Calculations on HCOOH* → COOH* + H* on Ru(10-15) precovered with 5.9 C2H5/nm² (1.35 nm² cell) with harmonic transition-state theory on optB88-vdW//rev-vdW-DF2 (remark: the same calculation in rev-vdW-DF2 missed its lab check on clean surfaces' barriers; the layer rearranges into a higher form than its reference, and a lower one may exist; the layer has a lower arrangement that the search missed; the search may have missed a lower arrangement of the layer) yield a log10 k_f(200 °C) in s⁻¹ of 5.0, a log10 k_f(300 °C) in s⁻¹ of 6.3 and a log10 k_f(400 °C) in s⁻¹ of 7.2. Calculations on the reaction CH4* → CH3* + H* on Si-terminated C54-TiSi2(111) precovered with 10.3 CH3 per nm² (1.36 nm² cell) with harmonic transition-state theory on rev-vdW-DF2 (remark: this method missed its lab check on clean surfaces' barriers; the surface itself rearranges; the layer rearranges into a lower form than its reference; the layer has a lower arrangement that the search missed; the barrier may be too high, as the path starts above the reactants' lowest state; counts from the reactant's rearranged layer; the top may be too high, as its layer is in a higher form than the reactant's; may include a further rebuilding of the surface) yield a log10 k_f(200 °C) in s⁻¹ of -23.7, a log10 k_f(300 °C) in s⁻¹ of -17.9 and a log10 k_f(400 °C) in s⁻¹ of -13.9. With harmonic transition-state theory on RPBE//rev-vdW-DF2, we obtain for Al(CH3)F2(a) → AlF2(a) + CH3(a) on the molybdenum (110) surface (remark: no saddle, as the path falls straight to the products) a log10 k_f(200 °C) in s⁻¹ of 7.2, a log10 k_f(300 °C) in s⁻¹ of 7.9, a log10 k_f(400 °C) in s⁻¹ of 8.5, a log10(k_rev/s⁻¹) at 300 °C, per site at unit coverages of 7.0 and a base-10 logarithm of the reactive sticking coefficient at 300 °C of -0.4. With harmonic transition-state theory on RPBE//rev-vdW-DF2, we obtain for Ir(CO)2(a) → Ir(CO)(a) + CO(a) on the iridium (100) surface (remark: DFT didn't follow the whole path) a log10 k_f(200 °C) in s⁻¹ of 10.6, a log10 k_f(300 °C) in s⁻¹ of 10.9, a log10 k_f(400 °C) in s⁻¹ of 11.2 and a log10(k_rev/s⁻¹) at 300 °C, per site at unit coverages of 9.1. Calculations on the reaction Rh(hfac)(CO)2* + O* → Rh(CF3C(O)CC(CF3)O)(CO)2* + OH* on Rh(100) (hfac: hexafluoroacetylacetonate) with harmonic transition-state theory on rev-vdW-DF2 (remark: this method missed its lab check on barriers; the barrier may be too low, as DFT didn't follow the whole path) yield a log10 of the forward reaction rate per site in s⁻¹ at unit coverages and 200 °C of 1.2, a log10 of the forward reaction rate per site in s⁻¹ at unit coverages and 300 °C of 3.2, a log10 of the forward reaction rate per site in s⁻¹ at unit coverages and 400 °C of 4.6 and a log10(k_rev/s⁻¹) at 300 °C, per site at unit coverages of 4.9. With harmonic transition-state theory on optB88-vdW//rev-vdW-DF2, we obtain for the reaction CCHCO* → CHC* + CO* on Pt(111) (remark: the same calculation in rev-vdW-DF2 missed its lab check on barriers) a log10 k_f(200 °C) in s⁻¹ of 5.3, a log10 k_f(300 °C) in s⁻¹ of 6.9, a log10 k_f(400 °C) in s⁻¹ of 7.9 and a log10(k_rev/s⁻¹) at 300 °C, per site at unit coverages of 6.0. Calculations on the splitting of surface-bound MoO2Cl2 into adsorbed MoO2Cl and one chlorine adatom on the silicon-terminated (112) face of tetragonal MoSi2 precovered with 5.6 iodine atoms per square nanometer (1.24 nm² cell) with harmonic transition-state theory on optB88-vdW//rev-vdW-DF2 (remark: the same calculation in rev-vdW-DF2 missed its lab check on clean surfaces' barriers; the surface itself rearranges; the layer rearranges into a higher form than its reference, and a lower one may exist; the search may have missed a lower arrangement of the layer; only an estimate, as no saddle converged; may be too fast, as any rise to the separated fragments isn't counted; further bonds break past the saddle) yield a log10 k_f(200 °C) in s⁻¹ of 7.9, a log10 k_f(300 °C) in s⁻¹ of 8.8, a log10 k_f(400 °C) in s⁻¹ of 9.4 and a log10(reaction probability per collision from the gas) at 300 °C, site blocking by the layer ignored of 0.0. With harmonic transition-state theory on rev-vdW-DF2, we obtain for H abstraction from cod, Cu(hfac)(cod)* → Cu(cyclo[CH2CH2CHCHCH2CHCHCH])(hfac)* + H*, on CH3CH(CH2)CH3-covered (1.6 nm⁻²) θ-CuAl2(001) terminated by Al (1.83 nm² cell, cod: 1,5-cyclooctadiene, hfac: hexafluoroacetylacetonate) (remark: this method missed its lab check on clean surfaces' barriers; the surface itself rearranges; an adsorbed state may be short-lived; it may split as it lands; the layer has a lower arrangement that the search missed; may be too fast, as any rise to the separated fragments isn't counted) a log10 k_f(200 °C) in s⁻¹ of -0.4, a log10 k_f(300 °C) in s⁻¹ of 2.0 and a log10 k_f(400 °C) in s⁻¹ of 3.7.